Computed values

[HSE06] Sr2IrRuFe2Pb4 (C222): density of states within about 0.2 eV of the Fermi energy = 0.298 states/eV per atom, spin polarisation near the Fermi level = 57.03 %, maximum site-projected spin moment = 3.322 μB
[WC] HfNbCSn (P63mc): density of states within about 0.2 eV of the Fermi energy = 0.534 states/eV per atom
[r2SCAN] BaSrAuGa (R3m), on the lattice of BaSrIrGa: density of states within about 0.2 eV of the Fermi energy = 0.836 states/eV per atom, average electron speed at the Fermi level = 2.983 10⁵ m/s, isotropically averaged Drude plasma energy = 2.668 eV, ħω_p,ab = 3.156 eV, bulk resistivity × MFP, directional mean = 29.51 10⁻¹⁶ Ω m², bulk resistivity × MFP, basal plane = 22.63 10⁻¹⁶ Ω m²
[optB88-vdW] SrCaN4 (C2), +1% uniaxial strain along [010]: density of states within about 0.2 eV of the Fermi energy = 0.455 states/eV per atom